We ran hybrid DFT (HSE06) on rhombohedral CdS (R3m, #160) and found that its calculated band gap is 2.1 eV. Experiment gives CdS (phase not stated) a band gap of 2.43 eV (298 K, direct, bulk value).
We ran DFT-PBEsol on rhombohedral Cd$_{2}$AuZn$_{3}$ (R$\bar{3}$m, #166) (biaxial ε$_{∥}$ = +1%, (0001) plane) and found that its calculated band gap is 0.0 eV.